| formula | symmetry | system | method | remark | result |
|---|---|---|---|---|---|
| thermal atomic layer deposition of copper on Cu(111) from copper acetylacetonate (Cu(acac)2) and N2O | - | doses: 10 Pa for 2 s then 100 Pa for 10 s, with 5 s purges, acac: acetylacetonate | a mean-field microkinetic model on rev-vdW-DF2 (worse than guessing on published processes) | this model missed its lab check; the precursor already loosens a ligand as it lands; the model has no sink for the precursor's carbon, so any that stays limits growth; saturation is unsure, as dense layers rebuild the surface; unlimited, CVD-like growth from an endless supply of gas, with solid C favoured | net Cu growth per cycle (400 °C) 480 atoms/nm² |
| indium(III) phosphide | F-43m, no. 216 | P-site Te at the 30° In-core Shockley partial, Burgers vector 1/6⟨112⟩, line along ⟨110⟩, glide plane (111), core structure: glide set, with its core atoms paired along the line, one defect per 16.7 Å of line | r²SCAN | this method missed its lab check in Si; includes the potential of a charged line, which depends on the cell | binding energy to the dislocation (positive if they attract, Fermi level 0.56 eV above the valence band) 0.38 eV; binding energy to the dislocation (positive if they attract, Fermi level 1.01 eV above the valence band) 0.38 eV |
| amorphous In-Ga-Zn-O (In:Ga:Zn = 4:1:1) | - | O atom (bonded to 3 In; 2.61 Å from the defect) at an O vacancy with one H 2.5 Å away (charge -1; as H on metal; the missing O was bonded to 4 In; the metals nearest to the vacant site are In at 1.9 Å, In at 2.0 Å, In at 2.0 Å, In at 2.4 Å and In at 3.7 Å) | r²SCAN | such values missed their lab check; a learned potential made the glass; the structure isn't a minimum in HSE06; it may ionize in a larger cell; metals trap two of the electrons, and in HSE06 such forms are almost never as stable as charge +1; includes a lasting rearrangement of the glass; the sign means little, as η is near 1 | quadrupole coupling C_Q of ¹⁷O 4.44 MHz; field-gradient asymmetry η 0.93 |
| HfZrO4 | Pc | Al on Zr's site next to Ga on Hf's site, polar orthorhombic phase, Hf and Zr in alternate (001) planes, charge -1, spin 1/2, about C1 symmetry, nucleus: Al with 6 O at 1.92 to 2.00 Å, part of the defect, 1.95 Å from the atom with the most spin | r²SCAN on HSE06 geometries | this charge is never the stable one | quadrupole coupling eQVzz/h of ²⁷Al 2.73 MHz; net spin on the atom (in its Voronoi cell) -0.008 electrons |
| InAl7N8 | Cm | Nb on Al's site, an ordered alloy, on the 4b site with 4 N neighbours at a mean 1.90 Å | G0W0 from r²SCAN + r²SCAN relaxation energies | less sure for a partly filled d or f shell; the host's gap may be too narrow; not converged with the cell's size; not checked against measurements | transition level above valence band (+2/+1) 2.82 eV |
| Hf0.5Zr0.5O2 (polar orthorhombic, Pca2_1) co-doped with La on 6.25% and Y on 6.25% of cation sites, with charge-compensating vacancies on 3.12% of the O sublattice | - | zero external stress, random alloy modelled by one Hf14Zr14La2Y2O62 SQS | GGA-PBEsol | - | mean static permittivity (at fixed strain) 25.7; static permittivity along the long axis a (at fixed strain) 22.5; static permittivity along b (at fixed strain) 26.8; static permittivity along the polar axis c (at fixed strain) 27.8 |
| free-standing ZrO2 slab (parent phase: tetragonal P42/nmc, orientation: (101), cation layers: 6) | - | indexed in a 3.6 × 3.6 × 5.2 Å basis, double-sided H2O adsorption, 2 per side per 45 Å² cell | r²SCAN+rVV10 | this method missed its lab check | surface energy (mean of both faces, relative to the crystal and free H2O at 0 K) 0.43 J/m2; energy change from the bare film (per H2O taken up, negative if favorable) -1.464 eV |
| Ir(100) with adsorbed cyclo-C(CH2CH3)CH2CH2CH2CH | - | - | rev-vdW-DF2 | - | zero-point energy change on adsorption -0.09 eV; net Bader charge on the adsorbate -0.01 e; work function change on adsorption (one adsorbate per 1.19 nm²) -1.04 eV; highest harmonic wavenumber of the adsorbate 3014 cm-1 |
| amorphous InGaZnO4 slab bearing 6.9 OH per square nanometer of surface | - | band of the umbrella of CH3 bonded to C (mixed with the bend of CH bonded to two C and O; 2 modes per cell) at the reacting site after the step O-AlMe(OiPr)* + H2O → O-Al(OH)(OiPr)* + CH4 (earlier: AlMe2(OiPr) monomer binds at O-H and loses Me as CH4), A_cell = 1.2 nm² | rev-vdW-DF2 | not checked against measurements; one small patch, and a learned potential made the glass; the product may have lower forms | infrared intensity (per cell, field normal to the surface) 5.2 km/mol |
| gaseous GaCl2(NH3) | - | name: amminedichlorogallium | binary-encounter-Bethe (BEB) theory on G0W0 levels//ωB97X-D3(BJ) | not checked against measurements | electron-impact ionization rate coefficient (Maxwellian electrons, kT = 2 eV) 5.3e-16 m³/s; electron-impact ionization rate coefficient (Maxwellian electrons, kT = 3 eV) 3.8e-15 m³/s; electron-impact ionization rate coefficient (Maxwellian electrons, kT = 5 eV) 2.2e-14 m³/s; electron-impact ionization rate coefficient (Maxwellian electrons, kT = 10 eV) 1e-13 m³/s |
| atomic F adsorbed on Si-terminated C54-TiSi2(111) precovered with 15.4 F per nm² | - | lateral cell area: 1.36 nm² | rev-vdW-DF2 | this method missed its lab check on clean surfaces; the surface itself rearranges; the layer rearranges into a lower form than its reference; an adsorbed state may be short-lived; the layer has a lower arrangement that the search missed; may include a further rebuilding of the surface | adsorption energy (negative if bound) -5.20 eV |
| clean, fully strained Si0.5Ge0.5(001)-2×1, lattice-matched in plane to Si (strain −2.0%) | - | reaction Sn (adatom) + Si (top layer) → Sn (top layer) + Si (adatom) (an adatom's exchange into the top layer), lateral cell area of 2.36 nm² | transition-state theory on r²SCAN+rVV10 | not checked against measurements; a structure isn't fully relaxed; one random arrangement of the alloy | log10 of the rate constant of crossing the barrier in s⁻¹ (400 °C) 0.6; log10 of the rate constant of crossing the barrier in s⁻¹ (600 °C) 3.4; log10 of the rate constant of crossing the barrier in s⁻¹ (800 °C) 5.2; log10 of the rate constant of crossing the barrier in s⁻¹ (1000 °C) 6.4 |
| β-Si3N4(0001) with 6.0 NH2/nm² and 6.0 NH/nm² | - | those unreacted N-H bonds that were held in place (10 per cell) around the step N-H* + HfI4 → N-HfI3* + HI, A_cell = 1.5 nm² | finite-field PBEsol | not checked against measurements; the product may have lower forms; each bond is taken as a local mode | summed infrared intensity of their stretches (after the step, field normal to the surface) 86 km/mol |
| GaN(10-10) with Ga–F and N–H capping, one per top atom, after 1.0 N per nm² have each given way to 3 F | - | removal of one surface atom as GaF3(g), A = 0.99 nm² per surface cell | rev-vdW-DF2//r²SCAN+rVV10 | not checked against measurements; a rebuilt layer, which a real surface needn't reach; an upper bound | removal energy (at the easiest site found, with any ligands taken from the surface) 1.42 eV |
| Zn2SnO4 (P4122) with 12.5% Ta substitution for Sn (1.5×10²¹ cm⁻³) | - | neutral dopants on a regular lattice, r2SCAN cell of the dopant-free crystal, SOC off | HSE06 on r²SCAN geometries | this method missed its lab check | calculated change in the band gap on doping (between the host-like band edges) 0.008 eV |
| initially bare bixbyite Y2O3(111), after replacing 0.5 O per nm² by 2 Br each | - | reaction O(surface) + 2 HBr(g) → 2 Br(surface) + H2O(g), 1.94 nm² cell | RPA@PBEsol//r²SCAN+rVV10 | not checked against measurements | mean reaction energy (from zero up to this coverage) -3.89 eV |
| α-cristobalite SiO2(101) with 4.9 single silanols per nm² | - | gain peak (mostly the O-H stretch of weakly hydrogen-bonded OH bonded to Si; the highest in wavenumber of 3 such) in the infrared difference spectrum (after less before, reacting groups only, field normal to the surface, 20 cm-1 line width) of the step O-MoOCl3* + H → O-MoOCl2* + HCl (earlier: MoOCl4 binds at O-H and loses Cl as HCl), 1.6 nm² cell | r²SCAN+rVV10 | such values missed their lab check in r2SCAN+rVV10; the product may have lower forms | harmonic wavenumber 3768 cm-1 |
| vitreous Ta3N5 | - | reaction Ta-N + H2 → Ta-H + H-N of one molecule with one Ta-N bond, at one representative 2.15 Å Ta–N bond, attacked Ta coordinated by 6 N, leaving N by 4 Ta at 77°, 103° and 163° to that bond | r²SCAN+rVV10 | barely checked against measurements; a learned potential made the glass; other bonds change too; probably about 0.2 eV too low, to judge by coupled cluster on molecules; the search is unsure in glasses with a metal; the attacked bond doesn't fully break | activation barrier (from the molecule's lowest state beside the bond) 0.15 eV |
| Ru(0001) slab with an ordered (2×2) overlayer of O adatoms in threefold hcp positions (¼ monolayer) | - | Si atom (in Cl3Si; bonded to 3 Cl, and to 2 Ru of the surface) of the adsorbed product of the step Si2Cl6 → SiCl3* + SiCl3* (SiCl3 = trichlorosilyl), θ = 0.99 nm⁻² | r²SCAN on r²SCAN+rVV10 geometries | the product may have lower forms | Bader charge of Si (ground state) 2.17 e; Bader charge of Si (with the core hole, counting its charge) 1.39 e; adsorbate's gain of Bader electrons with the core hole (which overstates the charge transfer) 1.10 |
| dissociation of adsorbed AlH2(CH3) into AlH(CH3)* and H* on Al-terminated Ni2Al3(10-11) | - | - | optB88-vdW//rev-vdW-DF2 | the same calculation in rev-vdW-DF2 missed its lab check | activation barrier from the adsorbed reactant 0.29 eV; energy of the transition state relative to the gas-phase reactant -1.99 eV |
| amorphous indium gallium oxide with an atomic In:Ga ratio of 1:2 | - | Ga atom (with a share of the trapped electrons; neighbours O at 1.78, 1.93 and 1.94 Å; nearest metal Ga at 2.39 Å; 2.5 Å from the defect) at an O vacancy holding one H (charge -1; as H on metal; the missing O was bonded to 3 Ga; nearest metals Ga at 1.9 Å, Ga at 2.2 Å, Ga at 2.5 Å, Ga at 2.5 Å and Ga at 2.9 Å) | r²SCAN | a learned potential made the glass; metals trap two of the electrons, and in HSE06 such forms are almost never as stable as charge +1; includes a lasting rearrangement of the glass | gain of s electrons in the atom's sphere (relative to the same atom without the defect) 0.09 |
| reaction of AlH(CH3)2 with HBr to form AlH(CH3)Br and CH4 in the gas phase | - | - | ωB97X-D3(BJ) | - | reaction entropy at 298 K and 1 bar -9.1 J/(mol K); zero-point contribution to the reaction enthalpy 12.8 kJ/mol |
| a-Si2N2O with coverages of 1.7 nm⁻² for NH2, 3.4 nm⁻² for OH and 3.4 nm⁻² for NH | - | etch step (*NH)(*O)SiF2 + HF(g) → (*NH)SiF3 + *OH (HF breaking the Si-O back bond; once the site has reacted with 1 HF), at the Si initially bonded to F at 1.58 and 1.60 Å, O at 1.62 Å and N at 1.68 Å, breaking its 1.62 Å bond, 1.18 nm² cell | RPBE//r²SCAN+rVV10 | r2SCAN+rVV10 missed its lab check on barriers; a higher saddle may lie on the way; its edge-sharing tetrahedra may be unusually reactive; one patch of a glass that a learned potential made; one site of one small amorphous model; the surface is metastable, as it has a lower form | activation barrier (from the adsorbed state) 2.09 eV; transition-state energy (relative to the separated reactants) 1.41 eV; reverse barrier 1.37 eV |
| oxygen vacancy in amorphous indium–tin oxide (In:Sn atomic ratio 5:1) | - | site mean, EF set to the CBM, μ = ½E(O2) | HSE | a learned potential made the glass; not checked against measurements | formation energy (charge +2) 1.56 eV |
| short-circuited CoSi2(001)/Hf0.5Zr0.5O2(001)/CoSi2(001) capacitor with a ferroelectric Pca2_1 film and Si-terminated electrodes | - | 8 cation planes thick, ordered alloy, fluorite-type CoSi2 strained to fit the film, abrupt single-domain model, polarization counted from cubic fluorite, with 1 O added for each outermost cation at its top interface, at the bottom electrode | PBEsol on r²SCAN+rVV10 geometries | the same calculation in r2SCAN+rVV10 missed its lab check; the electrode is strained by up to 5.1%; an electrode reconstructed; includes any change in the interface's bonding | change in the electron barrier on polarization switching (pointing away from the electrode minus toward it) -0.03 eV |
| Ir_i in amorphous Y2O3 | - | defect charge +1, ensemble average over cells | HSE06 on r²SCAN geometries | not checked against measurements; a learned potential made the glass; a lower path may be missing | barrier to migrate 10 Å from its lowest site 4.01 eV |
| gaseous ZnEt(vinyl) | - | name: ethyl(vinyl)zinc | binary-encounter-Bethe (BEB) theory on Hartree-Fock orbitals with an ωB97M-V threshold | this method missed its lab check | peak total electron-impact ionization cross section 13.4 Å² |
| wurtzite AlN | P63mc | B on Al's site next to S on N's site, in its lowest form at each charge | r²SCAN | not checked against measurements | relaxation volume (charge -1, Fermi level at the valence band top) 7.1 Å³; relaxation volume (charge -1, Fermi level at the conduction band bottom) 0.4 Å³; slope of the formation energy with tensile biaxial strain in the (001) plane (charge -1, Fermi level at the valence band top) -225 meV/%; slope of the formation energy with tensile strain under uniaxial stress along [100] (charge -1, Fermi level at the valence band top, minimum over orientations) -120 meV/%; slope of the formation energy with tensile strain under uniaxial stress along [100] (charge -1, Fermi level at the valence band top, maximum over orientations) 0 meV/% |
| hydroxylated α-Al2O3(0001), with 5.1 terminal OH and 5.1 bridging OH per nm² | - | surface O atom (bonded to 3 Al; 2.5 Å below the adsorbate-free surface's top heavy atom) beside intact adsorbed aniline, coverage 0.73 per nm² | PBEsol ΔSCF on r²SCAN+rVV10 geometries | at best metastable, as a reacted form is lower; a bond of the surface opens | core-level O 1s binding energy (from the vacuum level of the adsorbate-free surface, calibrated to one measured line) 535.88 eV; core-level O 1s binding-energy shift (relative to the substrate's own line) -0.63 eV |
| amorphous HfO2/amorphous InGaZnO4 heterostructure | - | O atom (bonded to 3 Hf at 1.99 to 2.04 Å; 5.8 Å into the amorphous HfO2 from the interface) in a stack | r²SCAN ΔSCF on HSE06 geometries | atoms' shifts narrowly missed their lab check; one small model of the interface | core-level O 1s binding-energy shift (relative to the mean line inside the amorphous HfO2) 0.18 eV |
| amorphous In2O3 | - | O atom (bonded to 3 In; 2.93 Å from the defect) at an O vacancy holding one H (charge +1; as H on metal; the missing O was bonded to 3 In; nearest metals In at 2.1 Å, In at 2.2 Å, In at 2.3 Å, In at 3.1 Å and In at 3.2 Å) | r²SCAN | not checked against measurements; a learned potential made the glass; without the cell's charged background, about 0.2 eV higher per unit of positive charge; with the core hole its sign may differ | initial-state O 1s binding-energy shift (relative to its element's mean in the defect-free film) -0.29 eV; initial-state O 1s binding-energy shift (relative to the same atom without the defect) 0.12 eV |
| polar orthorhombic (Pca21) ZrO2 with Y on 6.25% of the cation sites and W on 3.12% of the cation sites | - | zero external stress, random alloy modelled by one Zr29Y2WO64 SQS | LDA | - | mean static permittivity (at fixed strain) 25.1; static permittivity along the long axis a (at fixed strain) 21.6; static permittivity along b (at fixed strain) 27.5; static permittivity along the polar axis c (at fixed strain) 26.1 |